compound; symmetry; method; bulk modulus [GPa]
Ba2TiS4; P21/m; r2SCAN+rVV10; 34
NbRu3 intermetallic; #194; DFT (r2SCAN); 287
barium gold zinc germanide Ba2Au3ZnGe4; #115; DFT (r2SCAN); 72
hafnium niobium gallium carbide HfNbGaC; #164; DFT (r2SCAN); 167
V4Si4O13; #2; r2SCAN+U; 126
SrZn2Al2 intermetallic; #139; DFT (r2SCAN); 63
rhodium tin germanide Rh4SnGe3; #6; DFT (r2SCAN); 146
Hf3Co2Zn3 intermetallic; #189; DFT (r2SCAN); 127
Sr2Zn3InAl4 intermetallic; #115; DFT (r2SCAN); 58
MoTeS; #160; r2SCAN+rVV10; 51
strontium manganese oxide SrMn2O6; #162; r2SCAN+U; 104
barium zinc oxide; #63; DFT (r2SCAN); 101